Computed values

- amorphous SiO2 with 4.1 OH per nm², reaction O-H* + Ru(EtCp)(dmpd) → O-Ru(EtCp)* + Hdmpd (Ru(EtCp)(dmpd) = (2,4-dimethylpentadienyl)(ethylcyclopentadienyl)ruthenium) at a full inhibitor layer of bis(dimethylamino)dimethylsilane (bound by SiMe2(NMe2)2 + H* → SiC4H12N* + C2H7N; 2.1 per nm²), less one molecule per cell,, 1.45 nm² cell, gas at 10 Pa: transition-state theory on rev-vdW-DF2//r2SCAN+rVV10 (remark: not checked against measurements; from a constrained structure, not a true saddle; one patch of a glass that a learned potential made; the reference layer relaxed to a lower form; the slab has a lower form; with estimated vibrations) activation energy for reaction out of the adsorbed state from the Arrhenius equation at 250 °C 1.13 eV, log10 of the rate constant from the adsorbed state in s⁻¹ at 250 °C 2.5, log10 of the backward rate constant (s⁻¹) at 250 °C 12.1, log10 of the probability of reaction per gas-surface collision at 250 °C -10.9
- amorphous Si₃N₄ surface with 4.3 NH₂ nm⁻² and 4.3 NH nm⁻², reaction [C4H10O3Si]H* + Ru(EtCp)2 → [C4H10O3Si]Ru(EtCp)* + EtCpH (Ru(EtCp)2 = bis(ethylcyclopentadienyl)ruthenium) at a full inhibitor layer of butyltrihydroxysilane (bound by Si(nBu)(OH)3 + NH2* → SiC4H11O3* + NH3; 3.4 per nm²), less one molecule per cell,, 1.16 nm² periodic slab, gas held at 10 Pa: transition-state theory on r2SCAN+rVV10 (remark: not checked against measurements; its edge-sharing tetrahedra may be unusually reactive; one patch of a glass that a learned potential made; the reference layer relaxed to a lower form; the slab has a lower form; with estimated vibrations) activation energy for reaction out of the adsorbed state from the Arrhenius equation at 250 °C 2.14 eV, log10 of the frequency factor for reaction of the adsorbed molecule in s⁻¹ at 250 °C 12.9, log10 of the rate constant from the adsorbed state in s⁻¹ at 250 °C -7.7, log10 of the backward rate constant (s⁻¹) at 250 °C 4.6, Arrhenius-form activation energy for release of the gaseous product from the surface at 250 °C 1.79 eV, log10 of the prefactor of desorption of the gaseous product in s⁻¹ at 250 °C 18.4